First-principles data

1. a-SiO<sub>2</sub> (4.1 OH/nm²), reaction BuCCH → C6H9* + H* (by C-H scission, opening one of the surface's Si-O bonds; BuCCH = 1-hexyne), slab cell with a surface area of 1.45 nm²: r²SCAN+rVV10 (remark: one patch of a glass that a learned potential made; the slab has a lower form) QTAIM charge of the reacting Si atom at the transition state 3.31 e, QTAIM charge of the reacting O atom at the transition state -1.55 e, QTAIM charge of the reacting C atom at the transition state -0.31 e, QTAIM charge of the reacting H atom at the transition state 0.45 e